First-principles data

According to r²SCAN, CsRbZrCl6 in F-43m (remark: doubtful) has a hole conductivity effective mass (directional harmonic mean) of 1.871 m₀. At the r²SCAN level, a neutral antimony vacancy (site 2 of 2) in In<sub>5</sub>P<sub>3</sub>Sb<sub>2</sub> in No. 8 (30-atom cell, from the pure elements) (remark: doubtful) shows a formation energy E<sub>f</sub> of 2.26 eV.